Calculated properties

When a Sb atom occupying a N lattice site (SbN) in AlN (aluminum nitride) (charge +1, spin 1/2, about C3v symmetry, nucleus: Al with 4 N at 1.85 to 1.95 Å and 1 Al at 2.61 Å, 4.73 Å from the atom with the most spin, mean of 3 alike) is calculated with HSE06, the spin-up minus spin-down electron count in the atom's Voronoi cell is 0.007 electrons, the l = 0 projected spin population in the atom's PAW sphere is 0.001 electrons, the p-projected spin magnetization within the atom's PAW sphere is 0.003 electrons and the d-orbital spin population in the atom's PAW sphere is 0.001 electrons.
When Au on Si's site in 4H-SiC (space group P63mc) (4H polytype, charge +1, spin 1, on the hexagonal site of Si, about Cs symmetry, nucleus: Si with 4 C at 1.86 to 1.88 Å, 1.86 Å from the atom with the most spin, mean of 2 alike) is calculated with PBEsol on HSE06 geometries (remark: the ground state is unsure), the spin-up minus spin-down electron count in the atom's Voronoi cell is 0.012 electrons.
We ran r2SCAN on HSE06 geometries on F on O's site next to Y on Hf's site in monoclinic HfO2 (space group P21/c) (charge -1, spin 1/2, on the O site with 3 Hf at a mean 2.08 Å, about C1 symmetry, nucleus: Hf with 7 O at 2.04 to 2.24 Å, 3.53 Å from the atom with the most spin) and found that its spin-up minus spin-down electron count in the atom's Voronoi cell is 0.012 electrons.
When the complex formed by a Si atom occupying a La lattice site and a H interstitial defect (Si_La–H_i) in A-lanthanum oxide (charge +1, spin 1/2, about C1 symmetry, nucleus: La with 7 O at 2.32 to 2.86 Å, 3.79 Å from the atom with the most spin) is calculated with HSE06 (remark: this charge is never the stable one; probably depends on the cell's size), the spin-up minus spin-down electron count in the atom's Voronoi cell is 0.123 electrons, the l = 0 projected spin population in the atom's PAW sphere is 0.002 electrons, the p-projected spin magnetization within the atom's PAW sphere is 0.004 electrons, the d-orbital spin population in the atom's PAW sphere is 0.052 electrons and the f-electron spin density integrated over the atomic PAW sphere is 0.009 electrons.